Simulation summary

- Pd4Si (space group P4/nmm), +2.4% shear strain between [100] and [001]: r²SCAN density of electronic states g(E) within roughly 0.2 eV on either side of the Fermi level 0.366 states/eV per atom, elastic strain energy 1.417 meV/atom, shear stress component 1.230 GPa
- C2 Co1 Hf1 (space group P4/nmm): DFT-LDA density of electronic states g(E) within roughly 0.2 eV on either side of the Fermi level 0.452 states/eV per atom
- P1 Pb1 Zr2 (space group P63/mmc), (10-10) biaxial strain, ε = -0.5%: BLYP (remark: doubtful: the average over energy may be far from the value at the Fermi level itself, and can even change the other way) density of electronic states g(E) within roughly 0.2 eV on either side of the Fermi level 0.760 states/eV per atom
- Al1 Ga6 Li1 (space group P4/mmm), under an applied pressure of 10 GPa: OFR2 density of electronic states g(E) within roughly 0.2 eV on either side of the Fermi level 0.315 states/eV per atom
- B1 Lu1 Pd3 (space group Pm-3m): HSE density of electronic states g(E) within roughly 0.2 eV on either side of the Fermi level 0.431 states/eV per atom
- Cu1 Ga3 Ni1 Pd1 Y3 (space group P-6), with the lattice vectors of Y3PdNiCuAl3: GGA-PBEsol density of electronic states g(E) within roughly 0.2 eV on either side of the Fermi level 0.756 states/eV per atom
- Hf1 N2 Ti3 (space group P4mm), uniaxial strain ε = +2.25% along [001]: GGA-PBEsol density of electronic states g(E) within roughly 0.2 eV on either side of the Fermi level 0.479 states/eV per atom, elastic strain energy 4.576 meV/atom, uniaxial normal stress (compression negative) 4.967 GPa
- Nb5 Te4 (space group I4/m), (001) biaxial strain, ε = +1%: GGA-PBEsol density of electronic states g(E) within roughly 0.2 eV on either side of the Fermi level 0.580 states/eV per atom, elastic strain energy 2.043 meV/atom, mean in-plane normal stress in the tension-positive convention 1.729 GPa
- Ti7Mn2 (space group C2/m): GGA-PBEsol density of electronic states g(E) within roughly 0.2 eV on either side of the Fermi level 1.061 states/eV per atom
- Cu1 In1 Pd4 (space group F-43m), with the lattice vectors of Ni4CuIn: PBEsol+SOC density of electronic states g(E) within roughly 0.2 eV on either side of the Fermi level 0.402 states/eV per atom
- Fe1 Ni2 Pd1 Pt4 (space group Pm), with the lattice vectors of FeCo4Ni2Pd: AM05 density of electronic states g(E) within roughly 0.2 eV on either side of the Fermi level 1.147 states/eV per atom, spin polarization near the Fermi level -18.53 %, largest local spin magnetic moment μ_spin 2.447 μB
- MnVSe3 (space group P21/m), +1.5% biaxial strain in the (001) plane: rVV10 density of electronic states g(E) within roughly 0.2 eV on either side of the Fermi level 0.552 states/eV per atom, largest local spin magnetic moment μ_spin 3.084 μB, elastic strain energy 1.880 meV/atom, mean in-plane normal stress in the tension-positive convention 1.036 GPa